With GGA-PBEsol, we obtain for NaRuBiSbO6 (R3) (+1.2% biaxial strain in the (0001) plane) a theoretical E_gap of 0.00 eV.